Computed values

Calculations on MgIn₂Te₄ (No. 121) with hybrid DFT (HSE06) yield a ΔEf of -0.62 eV per atom.